Q: What does r2SCAN+rVV10//rev-vdW-DF2 give for the conversion of adsorbed CoCl2 and adsorbed zinc into adsorbed CoCl and adsorbed ZnCl on Co(0001) (remark: this method puts whole depositions too far uphill)?
A: The ΔE_rxn (species adsorbed separately) is 0.13 eV.

Q: What does ωB97M-V//r2SCAN+rVV10 give for the reaction PH3 → PH2* + H* (with the H going to the surface's O, opening one of the surface's Si-O bonds) on amorphous SiO2 with 4.1 OH per nm² (1.45 nm² cell) (remark: not checked against measurements; one patch of a glass that a learned potential made; the slab has a lower form)?
A: The ΔE, separated reactants → adsorbed products is 0.71 eV.